GGA-PBE gives Zr3TiN4 (Pmmm) (+0.8% biaxial strain in the (010) plane) a longest Zr bond length in the first coordination shell of 2.322 angstrom and a strain component in the direction normal to (010) of -0.380 %.
r²SCAN predicts that Zr3GeO8 (Pmmm) (+2% uniaxial strain along [010]) has a longest Zr bond length in the first coordination shell of 2.173 angstrom and an avg. transverse strain εT of -0.306 %.
LDA gives HfZrAs4 (Pmn2_1) (+3% biaxial strain in the (100) plane) a longest Zr bond length in the first coordination shell of 3.026 angstrom and a strain component in the direction normal to (100) of -2.076 %.
r²SCAN predicts that ZrTiO4 (Pmmm) (-1% uniaxial strain along [001]) has a longest Zr bond length in the first coordination shell of 2.109 angstrom and an avg. transverse strain εT of 0.141 %.